Computed values

According to r2SCAN, vacancy-mediated palladium diffusion in cubic zirconium carbide [Fm-3m] (replacing carbon, with a carbon-site vacancy as its partner) has a μ(Pd) in the lowest-energy state of 0 Bohr magnetons, a defect-induced volume change upon relaxation, lowest-energy state of 15.7 Å³ and a shortest Pd-Zr distance in the lowest-energy state of 2.51 Å.